Simulation summary

Within r2SCAN ΔSCF, substitutional vanadium on the Ga site in indium gallium zinc oxide in P2/m (Ga and Zn ordered in rows, charge +2, atom: Zn with 5 O at 1.96 to 2.27 Å, 3.4 Å from the defect) (remark: such values missed their lab check, which had only other elements) is found to have a Zn 2p BE shift vs. pristine crystal of 0.83 eV, an initial-state component of the zinc 2p XPS chemical shift, referenced to the defect-free host of 0.92 eV and a core-hole screening component of the zinc 2p XPS chemical shift vs. the defect-free crystal of -0.09 eV.